Within HSE06+SOC, hole transport in C6 K2 N6 Pt1 (P-31m) (remark: The holes are so heavy that they may hop rather than move in bands, which the calculation assumes) is found to have a highest power factor over relaxation time (300 K) of 2.2 ×10¹⁰ W/(m K² s), a highest power factor over relaxation time (600 K) of 1.3 ×10¹⁰ W/(m K² s) and a highest power factor over relaxation time (900 K) of 1.2 ×10¹⁰ W/(m K² s).

Hf1 O12 P3 V1 (R3c) was studied in r²SCAN, where its highest phonon frequency equals 1295 cm-1.

Within r²SCAN+U, Ce1 Cl1 O1 (P4/nmm) (for T = 600 K) is found to have a lattice thermal conductivity of 2.6 W/(m K), an isotopically pure lattice thermal conductivity of 2.6 W/(m K), a lattice thermal conductivity in 100 nm grains of 2.2 W/(m K), a lattice thermal diffusivity of 1.2 mm²/s, an isochoric heat capacity of 2.10 MJ/(m³ K) and a heat capacity weighted anharmonic linewidth percent of frequency of 4.6.

Within r²SCAN, Mg3 S4 Zn1 (P-43m) is found to have a powder d of 1.97 pm/V, a largest d with pump and harmonic polarised alike of 2.69 pm/V, a refractive index of 2.032 and a Miller ratio of 0.064 pm/V.